{"compound": "amorphous InGaZnO_x (In/Ga/Zn molar ratio 2/1/1)", "system": "In atom (neighbours O at 2.07, 2.09, 2.10, 2.17 and 2.38 Å; nearest metal Ga at 3.17 Å; 2.52 Å from the defect) at an O vacancy (charge +1; the missing O was bonded to 2 In and 2 Zn; nearest metals Zn at 1.9 Å, Zn at 2.0 Å, In at 2.4 Å, In at 2.5 Å and Ga at 3.3 Å)", "method": "LAK on r2SCAN geometries", "remark": "a learned potential made the glass; it may ionize in a larger cell; this form is never the stable one in HSE06", "net s spin on the atom (in its PAW sphere) [electrons]": 0.006, "net p spin on the atom (in its PAW sphere) [electrons]": -0.002, "net d spin on the atom (in its PAW sphere) [electrons]": 0.000}
{"compound": "methylated amorphous SiO₂ as a model for SiOCH, with 2.8 Si–CH₃ nm⁻² and 1.4 OH nm⁻²", "system": "full inhibitor layer of CF3COOH (bound by CF3COOH + OH* → C2O2F3* + H2O), 1.45 nm² cell, 0.7 molecules per nm²", "method": "r2SCAN+rVV10", "remark": "another form might fill its gaps; one patch of a glass that a learned potential made; the slab may have a lower form; this layer may not form", "fraction of the surface covered by the molecules' van der Waals spheres": 0.14, "diameter of the widest opening [Å]": 12.0, "mean height of the molecules' top atoms above the surface [Å]": 2.3}
{"compound": "amorphous In-Ga mixed oxide with a molar In-to-Ga ratio of 1:1", "system": "O atom (bonded to 2 In and 1 Ga at 1.83 to 2.16 Å), defect-free, quenched sample 2", "method": "r2SCAN with semicore states", "remark": "such values missed their lab check; a learned potential made the glass", "quadrupole coupling C_Q of ¹⁷O [MHz]": -2.66}
{"compound": "Mo(110) bearing 3.6 terrace F per nm²", "system": "etch step *MoO + *F → MoOF(g) (the Mo is an adatom, and takes F from the terrace), 1.12 nm² cell", "method": "rev-vdW-DF2//r2SCAN+rVV10", "remark": "not checked against measurements", "reaction energy (to the adsorbed products, before desorption) [eV]": -0.28, "reaction energy (to the adsorbed product in its lowest form found) [eV]": -0.60}
{"compound": "hydroxylated anatase TiO2(001), with 4.7 terminal OH per nm²", "system": "N atom (in C11H24HfN3; bonded to 2 C and Hf; N-C 1.45 Å, N-Hf 2.08 Å) of reacted HfCp(NMe2)3 (turned into C11H24HfN3 (with H from the slab, on O)), coverage 0.78 per nm²", "method": "r2SCAN on r2SCAN+rVV10 geometries", "remark": "the real surface's full reconstruction is left out; other products may be lower", "Bader charge of N (ground state) [e]": -1.29, "Bader charge of N (with the core hole, counting its charge) [e]": -1.20, "adsorbate's gain of Bader electrons with the core hole (which overstates the charge transfer)": 0.11}
{"compound": "gas-phase reaction cyclo[CH(CH2CH3)CH2CH2CH2CH2CH2] → cyclo[CH(CH2CH3)CH2CH2CH2CHCH] + H2", "method": "PBE0-D3(BJ)", "remark": "not checked against measurements", "reaction enthalpy at 298 K [kJ/mol]": 133.4, "reaction entropy at 298 K and 1 bar [J/(mol K)]": 126}
{"compound": "(Li, Ti)-codoped w-AlN with Li on 2.08% and Ti on 4.17% of cation sites", "system": "stress-free, one quasi-random Al45Ti2LiN48 cell", "method": "r2SCAN+rVV10", "density [g/cm³]": 3.290, "effective polar phonon frequency (perpendicular to c) [cm-1]": 665, "effective polar phonon frequency (along c) [cm-1]": 600}
{"compound": "amorphous In-Ga-Zn oxide (In:Ga:Zn = 4:2:3)", "system": "In atom (with a share of the trapped electrons; neighbours O at 2.07, 2.09, 2.13 and 2.61 Å; nearest metal In at 2.75 Å; 3.02 Å from the defect) at interstitial H (charge -1; as a hydroxyl; nearest metals In at 2.6 Å, In at 2.7 Å, In at 3.0 Å, Zn at 3.0 Å and In at 3.2 Å)", "method": "LAK on r2SCAN geometries", "remark": "such values missed their lab check, which had only other elements; a learned potential made the glass; metals trap two of the electrons, and in HSE06 such forms are almost never as stable as charge +1; the sign means little, as η is near 1", "quadrupole coupling C_Q of ¹¹⁵In [MHz]": -198, "field-gradient asymmetry η": 0.87}